First-principles data

* ScZr4N5 (space group I4/m): phonons alone in r²SCAN, at 300 K conduction-electron mean free path at room temperature calculated with r2SCAN plus any correction for spin-orbit interaction 6.1 nm, phonon-limited electrical resistivity at room temperature (r2SCAN, including any spin-orbit correction) 15.19 μΩ·cm
* TiW7 (space group P4/mmm): the Boltzmann equation for a metal (on r²SCAN's electron-phonon coupling, with PBEsol's spin-orbit correction) conduction-electron mean free path at room temperature calculated with r2SCAN plus any correction for spin-orbit interaction 24.2 nm, phonon-limited electrical resistivity at room temperature (r2SCAN, including any spin-orbit correction) 5.80 μΩ·cm, line resistivity at 8 nm linewidth and 300 K (square cross-section, r2SCAN with any spin-orbit coupling correction) 21.6 μΩ·cm, Drude momentum relaxation time of electrons at room temperature in r2SCAN, with any spin-orbit coupling correction included 25.9 fs, resistivity anisotropy ρ_max/ρ_min 1.06, ρ_el-ph (T = 300 K, lowest-resistivity direction) 5.58 μΩ·cm
* hafnium niobium carbide HfNb₃C₄ (space group No. 221): the Boltzmann equation for a metal (on r²SCAN's electron-phonon coupling, with PBEsol's spin-orbit correction) conduction-electron mean free path at room temperature calculated with r2SCAN plus any correction for spin-orbit interaction 3.7 nm, phonon-limited electrical resistivity at room temperature (r2SCAN, including any spin-orbit correction) 25.71 μΩ·cm, line resistivity at 8 nm linewidth and 300 K (square cross-section, r2SCAN with any spin-orbit coupling correction) 32.7 μΩ·cm, electron mean free time in the Drude model at room temperature 4.2 fs, r2SCAN electrical resistivity anisotropy ratio (max/min, including any SOC correction) 1.00, ρ_ph(300 K) along the best-conducting direction (r2SCAN, SOC-corrected where applicable) 25.71 μΩ·cm
* lithium titanium nitride LiTi₄N₅ (space group No. 12): phonons alone in r²SCAN, at 300 K conduction-electron mean free path at room temperature calculated with r2SCAN plus any correction for spin-orbit interaction 4.6 nm, phonon-limited electrical resistivity at room temperature (r2SCAN, including any spin-orbit correction) 31.72 μΩ·cm
* AgSn2Se3 (space group Immm): the Boltzmann equation for a metal (on r²SCAN's electron-phonon coupling, with PBEsol's spin-orbit correction) conduction-electron mean free path at room temperature calculated with r2SCAN plus any correction for spin-orbit interaction 3.3 nm, phonon-limited electrical resistivity at room temperature (r2SCAN, including any spin-orbit correction) 69.51 μΩ·cm, line resistivity at 8 nm linewidth and 300 K (square cross-section, r2SCAN with any spin-orbit coupling correction) 62.8 μΩ·cm, Drude momentum relaxation time of electrons at room temperature in r2SCAN, with any spin-orbit coupling correction included 4.9 fs, resistivity anisotropy ρ_max/ρ_min 2.04, ρ_el-ph (T = 300 K, lowest-resistivity direction) 47.87 μΩ·cm
* HfNbB2 (space group Amm2): the Boltzmann equation for a metal (on r²SCAN's electron-phonon coupling, with PBEsol's spin-orbit correction) conduction-electron mean free path at room temperature calculated with r2SCAN plus any correction for spin-orbit interaction 9.2 nm, phonon-limited electrical resistivity at room temperature (r2SCAN, including any spin-orbit correction) 13.96 μΩ·cm, line resistivity at 8 nm linewidth and 300 K (square cross-section, r2SCAN with any spin-orbit coupling correction) 12.9 μΩ·cm, Drude momentum relaxation time of electrons at room temperature in r2SCAN, with any spin-orbit coupling correction included 14.9 fs, resistivity anisotropy ρ_max/ρ_min 3.93, ρ_el-ph (T = 300 K, lowest-resistivity direction) 7.28 μΩ·cm
* intermetallic Li₃CaGa₂ (space group No. 12): phonons alone in r²SCAN, at 300 K conduction-electron mean free path at room temperature calculated with r2SCAN plus any correction for spin-orbit interaction 5.9 nm, phonon contribution to the electrical resistivity at room temperature 39.60 μΩ·cm
* Nb₂BS MAX phase: phonons alone in r²SCAN, at 300 K conduction-electron mean free path at room temperature calculated with r2SCAN plus any correction for spin-orbit interaction 7.3 nm, phonon contribution to the electrical resistivity at room temperature 19.12 μΩ·cm